* ordered PbTe₀.₂₅S₀.₇₅ (Pm3̄m): WC (remark: doubtful: the gap is so narrow that the bands may be crossed or inverted) computed E_g 0.07 eV